ordered Sc₀.₅In₀.₂₅Ga₀.₂₅N (#65) by PBEsol → formation energy -0.98 eV/atom
Zr-Pd-Al compound Zr₂PdAl₃ (#166) by LDA (remark: doubtful: it includes the strain energy of another functional's geometry) → formation energy -0.70 eV/atom
MoS₄Se₂Te₂Zr₃ (#1) by LDA (remark: doubtful: it includes the strain energy of another functional's geometry) → formation energy -1.10 eV/atom
Ti3VC2Ga2 (P3m1) by HSE06 → formation energy -0.83 eV/atom
Ge₈PbSi₃ (#156) by optB88-vdW → formation energy 0.13 eV/atom
Cs₂AuGaH₆ (cesium gold gallium hydride) (#8) by HSE06 (remark: doubtful: it relaxed to a cell whose proportions differ from the given one's by over 8%) → formation energy -0.23 eV/atom
CdHgZnSe₃ (cadmium mercury zinc selenide) (#8) by PBEsol → formation energy -0.47 eV/atom
PbZnTe₂ (lead zinc telluride) (#115) by r2SCAN → formation energy -0.37 eV/atom
CsNaCdO2 (C2/m) by r2SCAN+D3(BJ)-ATM (remark: doubtful: it includes the strain energy of another functional's geometry) → formation energy -1.33 eV/atom
half-Heusler BiCuMg by r2SCAN → formation energy -0.15 eV/atom
AlSeTe₃TlZn (#1) by HSE06 → formation energy -0.50 eV/atom
InAl3As2Sb2 (Cm) by r2SCAN → formation energy -0.36 eV/atom
Cu₂S₂Se₂SnZn (#42) by r2SCAN+rVV10 (remark: doubtful: it includes the strain energy of another functional's geometry) → formation energy -0.54 eV/atom
BiSb₃ (bismuth antimonide) (#166) by HSE06 → formation energy 0.00 eV/atom
α-La₂O₉W₂ by r2SCAN (remark: doubtful: it includes the strain energy of another functional's geometry) → formation energy -3.05 eV/atom; vs measured: formation enthalpy -3707 kJ/mol
BaGa2Sn3 (P6/mmm) by PBEsol → formation energy -0.28 eV/atom
ordered In₀.₅Al₀.₂₅Ga₀.₂₅S₀.₂₅Se₀.₇₅ (#8) by r2SCAN+D3(BJ) → formation energy -0.75 eV/atom
WPt2Al (P4/mmm) by HSE06 (remark: doubtful: it includes the strain energy of another functional's geometry) → formation energy -0.61 eV/atom
Hg₃Be₂Se₅ (mercury beryllium selenide) (#160) by SevenNet-0 (machine-learned potential) → formation energy -0.32 eV/atom
Ge₅Sb₃ (#221) by AM05 → formation energy 0.16 eV/atom
Zr3SnO8 (P-43m) by PBEsol → formation energy -3.04 eV/atom
La-Hf-Ni compound LaHf₂Ni (#123) by r2SCAN+rVV10 → formation energy 0.00 eV/atom
Zr-Ti-Mo-Cu compound ZrTiMoCu (#216) by LDA → formation energy -0.08 eV/atom
VHfS4 (P-6m2) by r2SCAN+D3(BJ) → formation energy -1.30 eV/atom